Simulation summary

| Crystal | Space group | System | Method | Remark | Result |
|---|---|---|---|---|---|
| scrutinyite (lead dioxide) | - | Bi<sub>Pb</sub> center, 1 in 8 | r2SCAN | - | length of lattice vector a 5.053 Å; b lattice parameter 5.984 Å; c-axis length 5.510 Å; avg. dopant–NN distance (6 neighbors) 2.144 Å; change in cell volume per atom 1.253 % |
| In<sub>5</sub>GaP<sub>4</sub>Sb<sub>2</sub> | Cm, no. 8 | Mg<sub>In</sub> center (site 2 of 5), 1 in 15 | r2SCAN | - | length of lattice vector a 15.97 Å; b lattice parameter 4.185 Å; c-axis length 10.25 Å; avg. dopant–NN distance (4 neighbors) 2.659 Å; change in cell volume per atom -0.740 % |
| BaGaP2O8 | C2/m, monoclinic | C substitutional on P (CP), 1 in 8 | r2SCAN | - | length of lattice vector a 8.068 Å; b lattice parameter 5.129 Å; c-axis length 7.774 Å; avg. dopant–NN distance (4 neighbors) 1.372 Å; change in cell volume per atom -1.368 % |
| intermetallic Pd<sub>3</sub>Al | I4/mcm, no. 140 | Pb<sub>Al</sub> center, 1 in 8 | r2SCAN | - | length of lattice vector a 5.408 Å; c-axis length 8.136 Å; avg. dopant–NN distance (8 neighbors) 2.738 Å; change in cell volume per atom 2.189 % |
| intermetallic Zr<sub>2</sub>FePd<sub>9</sub> | P4/mmm, no. 123 | - | r2SCAN | - | length of lattice vector a 3.965 Å; c-axis length 11.82 Å |
| SrNi<sub>2</sub>As<sub>2</sub>O<sub>8</sub> | R-3, no. 148 | - | r2SCAN | - | length of lattice vector a 4.924 Å; c-axis length 22.36 Å |
| In<sub>3</sub>PSb<sub>2</sub> | P-3m1, no. 164 | - | r2SCAN | - | length of lattice vector a 4.072 Å; c-axis length 10.71 Å |
| delafossite silver indium oxide | R-3m, no. 166 | Al<sub>In</sub> center, 1 in 7 | r2SCAN | - | length of lattice vector a 3.225 Å; c-axis length 18.86 Å; avg. dopant–NN distance (6 neighbors) 1.952 Å; change in cell volume per atom -4.028 % |
| Y2Au3Al4Sn | C222 | Zn substituting for Al (site 1 of 3), 1 in 12 | r2SCAN | - | length of lattice vector a 6.090 Å; b lattice parameter 6.090 Å; c-axis length 10.85 Å; avg. dopant–NN distance (4 neighbors) 2.592 Å; change in cell volume per atom 0.038 % |
| Ti2ZnN | P63/mmc | - | r2SCAN | - | length of lattice vector a 3.004 Å; c-axis length 13.31 Å |
| melilite-type Sr<sub>2</sub>MnGe<sub>2</sub>OS<sub>6</sub> | - | P<sub>O</sub> center, 1 in 4 | r2SCAN | not the ground state | length of lattice vector a 9.618 Å; c-axis length 6.291 Å; avg. dopant–NN distance (2 neighbors) 2.238 Å; change in cell volume per atom 2.748 % |
| intermetallic Mn<sub>4</sub>Co<sub>5</sub>Ga | P4/mmm, no. 123 | - | PBEsol | - | length of lattice vector a 2.821 Å; c-axis length 14.02 Å |